Calculated properties

Calculations on a substrate-free HfO2 film with a thickness of 6 cation layers, cut parallel to the (001) plane of the polar Pca21 crystal (polar axis c, 1×2 cell, with 2 × (OH⁻ added on the positive face and H⁺ added on the negative face), doped with 1 Ba for Hf and 1 O vacancy per 52 Å² cell, dopants in the middle layers) with r2SCAN+rVV10 (remark: not checked against measurements; the doped film is only metastable; includes a lasting rearrangement of the host; sensitive to the arrangement of H; its sign can depend on which middle layer the dopants took) yield a doping-induced change in the vacuum level difference (positive polar surface minus negative polar surface) of -0.47 eV.
With r2SCAN+rVV10, we obtain for a substrate-free Hf0.5Zr0.5O2 film with a thickness of 6 cation layers, cut parallel to the (100) plane of the polar Pca21 crystal (polar axis c, Hf and Zr in alternate planes, 1×2 cell, bare, doped with 2 Gd for Hf and 1 O vacancy per 51 Å² cell, dopants in the middle layers) (remark: not checked against measurements; the doped film is only metastable; its sign can depend on which middle layer the dopants took) a doping-induced shift in the vacuum-level offset (high-E_vac side minus low-E_vac side, as assigned before doping) of -0.44 eV.
With LDA on r2SCAN+rVV10 geometries, we obtain for a substrate-free ZrO2 film with a thickness of 6 cation layers, cut parallel to the (001) plane of the polar Pca21 crystal (polar axis c, 1×2 cell, with 2 × (OH⁻ added on the positive face and H⁺ added on the negative face), doped with 1 Ti for Zr per 53 Å² cell, dopants in the outermost cation layer at the polarization's positive face) (remark: not checked against measurements; sensitive to the arrangement of H) a doping-induced change in the vacuum level difference (positive polar surface minus negative polar surface) of -0.08 eV.
Calculations on a substrate-free ZrO2 film with a thickness of 6 cation layers, cut parallel to the (001) plane of the polar Pca21 crystal (polar axis c, 1×2 cell, with 2 × (OH⁻ added on the positive face and H⁺ added on the negative face), doped with 2 N for O and 1 O vacancy per 53 Å² cell, dopants in the outermost cation layer at the polarization's negative face) with r2SCAN+rVV10 (remark: not checked against measurements; sensitive to the arrangement of H) yield a doping-induced change in the vacuum level difference (positive polar surface minus negative polar surface) of -1.08 eV.